Calculated properties

We ran r²SCAN+rVV10 on MoTaSrBaO6 (space group F-43m) and found that its theoretical minimum direct band gap is 0.80 eV.